Task: estimate the r2SCANh result for In15Y15Pb2O48 [P1, No. 1].
Answer: calculated band gap including spin-orbit coupling 2.83 eV, density 6.78 g/cc and formation energy with respect to competing phases 46 meV per atom

Task: estimate the HSE06 with spin-orbit coupling where it matters, at 300 K result for ThCaN2 [R-3m, No. 166].
Answer: HSE06 density-of-states hole mass mdh 2.59 m0

Q: What does r2SCAN+rVV10 give for ZrSc2C2 [R-3m, No. 166]?
A: The ΔEf is -0.75 eV atom⁻¹.

Q: What does DFT-r2SCAN give for Mg19Sc4Ca6 [F-43m, No. 216] (remark: the magnetic order is undecided)?
A: The largest local moment is 0.17 μB, the saturation magnetization is 0.02 T and the spin polarization ratio at the Fermi energy (absolute value) is 0.00 %.

Task: estimate the DFT-r2SCAN result for ZrO2 (zirconia) [P21/m, No. 11].
Answer: density 5.73 g/cc, formation energy with respect to competing phases 38 meV per atom and cohesive energy per atom 7.50 eV atom⁻¹
As measured, ZrO2 (monoclinic, P21/c) has a density of 5.83 g/cm³. As measured, ZrO2 (phase not stated) has a cohesive energy of 7.573 eV per atom (heats of formation).

Task: estimate the DFT-r2SCAN result for the (111) facet of Co2Fe3B2 [Cmmm, No. 65].
Answer: WF 5.03 eV

Task: estimate the DFT-r2SCAN result for MoGe2 (molybdenum digermanide) [P6222, No. 180] (NSP calculation).
Answer: ΔEf -0.05 eV atom⁻¹

Task: estimate the DFT-r2SCAN result for Al7Ta6 [R-3m, No. 166].
Answer: ΔEf -0.31 eV atom⁻¹